Calculated properties

[hybrid DFT (HSE06)] TiTaN3 [Pnma]: E_form of the lowest-energy stoichiometric antisite pair = -0.18 eV
[hybrid DFT (HSE06)] orthorhombic KNd2CuS4 [Cmcm, No. 63]: E_form of the lowest-energy stoichiometric antisite pair = 1.66 eV
[DFT (r2SCAN)] orthorhombic Ti2BN [Cmcm, No. 63], elements: metals: E_form of the lowest-energy stoichiometric antisite pair = 6.90 eV
[DFT (r2SCAN)] monoclinic Fe7Ga3 [C2/m, No. 12]: E_form of the lowest-energy stoichiometric antisite pair = 0.51 eV
[DFT (r2SCAN)] γ-Sr2GeSe4: E_form of the lowest-energy stoichiometric antisite pair = 2.57 eV
[DFT (r2SCAN)] monoclinic Ca2CuGe2 [C2/m, No. 12]: E_form of the lowest-energy stoichiometric antisite pair = 0.74 eV
[DFT (r2SCAN)] Ti2CuSi2 [C2/m]: E_form of the lowest-energy stoichiometric antisite pair = 0.94 eV
[DFT (r2SCAN)] Ba2InTaO6 [Fm-3m]: E_form of the lowest-energy stoichiometric antisite pair = 1.07 eV
[DFT (r2SCAN)] orthorhombic Mn5B6 [Cmmm, No. 65] (remark: another defect is cheaper): E_form of the lowest-energy stoichiometric antisite pair = 5.54 eV
[DFT (r2SCAN)] Heusler Co2TiSn [Fm-3m, No. 225]: E_form of the lowest-energy stoichiometric antisite pair = 2.23 eV
[DFT (r2SCAN)] chalcopyrite CdGeAs2 [I-42d]: E_form of the lowest-energy stoichiometric antisite pair = 1.29 eV
[DFT (r2SCAN)] chalcopyrite ZnSiAs2: E_form of the lowest-energy stoichiometric antisite pair = 1.16 eV
[DFT (r2SCAN)] tetragonal Mn7Ge [I4mm, No. 107]: E_form of the lowest-energy stoichiometric antisite pair = -0.38 eV
[r2SCAN+rVV10] tetragonal CdAs2 [I4122, No. 98]: E_form of the lowest-energy stoichiometric antisite pair = 2.37 eV
[DFT (r2SCAN)] tetragonal BeGeAs2 [I-42d, No. 122]: E_form of the lowest-energy stoichiometric antisite pair = 0.84 eV
[DFT (r2SCAN)] trigonal TiMnAs2 [P-3m1, No. 164]: E_form of the lowest-energy stoichiometric antisite pair = 0.63 eV
[DFT (r2SCAN)] Co2ZnGe [Fm-3m]: E_form of the lowest-energy stoichiometric antisite pair = 0.29 eV
[DFT (r2SCAN)] trigonal Ti4VGe3 [P-31m, No. 162], elements: metals: E_form of the lowest-energy stoichiometric antisite pair = 0.15 eV
[DFT (r2SCAN)] tetragonal Sc2CuSb4 [P-4m2, No. 115] (remark: another defect is cheaper): E_form of the lowest-energy stoichiometric antisite pair = 1.51 eV
[DFT (r2SCAN)] tetragonal ScCuGa5 [P4/mmm, No. 123]: E_form of the lowest-energy stoichiometric antisite pair = 0.87 eV
[r2SCAN+rVV10] trigonal Pb2GeTeSe2 [P3m1, No. 156]: E_form of the lowest-energy stoichiometric antisite pair = 0.11 eV
[r2SCAN+rVV10] rhombohedral SnSbTe3 [R-3, No. 148], elements: metals: E_form of the lowest-energy stoichiometric antisite pair = -0.14 eV
[r2SCAN+rVV10] monoclinic Cu2CdSiTeSe3 [Cm, No. 8]: E_form of the lowest-energy stoichiometric antisite pair = 0.34 eV
[DFT (r2SCAN)] monoclinic Ag2BeSiS4 [Pc, No. 7], elements: metals: E_form of the lowest-energy stoichiometric antisite pair = 1.28 eV
[DFT (r2SCAN)] Fe5Ga2Si [P4/mmm], elements: metals: E_form of the lowest-energy stoichiometric antisite pair = -0.02 eV
[DFT (r2SCAN)] Y5Pt2Bi [I4/mcm]: E_form of the lowest-energy stoichiometric antisite pair = 1.18 eV
[DFT (r2SCAN)] orthorhombic Fe2CuGe2 [Pmma, No. 51]: E_form of the lowest-energy stoichiometric antisite pair = 0.58 eV
[DFT (r2SCAN)] orthorhombic YCu4Si2 [Cmmm, No. 65], elements: metals: E_form of the lowest-energy stoichiometric antisite pair = 0.67 eV
[r2SCAN+U] LiNiVO4 [Imma]: E_form of the lowest-energy stoichiometric antisite pair = 0.14 eV
[r2SCAN+rVV10] orthorhombic InTe2 [Cmcm, No. 63]: E_form of the lowest-energy stoichiometric antisite pair = 1.02 eV
[DFT (r2SCAN)] AuCu3-type YSn3 [Pm-3m]: E_form of the lowest-energy stoichiometric antisite pair = 1.42 eV
[DFT (r2SCAN)] hexagonal Mn3Ga: E_form of the lowest-energy stoichiometric antisite pair = 0.54 eV